crystal	case	method	remark	log10(net TOF / s⁻¹) at 150 °C, without competing reactions	log10(net TOF / s⁻¹) at 250 °C, without competing reactions	log10(net TOF / s⁻¹) at 350 °C, without competing reactions	log10(net TOF / s⁻¹) at 450 °C, without competing reactions
bare Cu(111) surface	reaction C7H5O2* → C7H5O* + O* at a full inhibitor layer of benzoic acid (bound by PhCOOH → C7H5O2* + ½ H2; 5.4 per nm²), in-plane cell area 1.48 nm²	transition-state theory on rev-vdW-DF2//r²SCAN+rVV10	r2SCAN+rVV10 missed its lab check on layers' densities and losses; faster ways of decomposing weren't searched; other bonds change too; the product can fall back, so it assumes a further step that takes 1 s; the products may lie far above their lowest places; with estimated vibrations	-24.1	-19.5	-16.4	-14.2